First-principles data

Li3Ca2AlAs2Se2 (P2/m) by r2SCAN+rVV10 -> G 37 GPa, modulus of elasticity 89 GPa
Zn₂NH₂F₃ (C2, No. 5) by HSE06 -> calculated smallest direct band-gap energy Eg,dir 5.33 eV, D_calc 2.76 g cm⁻³, decomposition energy (negative if stable) 25 meV atom⁻¹
TaLiO₃ (Pnma, No. 62) by r2SCAN -> net spin moment 0.0 μB/atom
Al₂Mg₂Se₅ (C2, No. 5) by r2SCAN+rVV10 -> calculated band gap 2.8 eV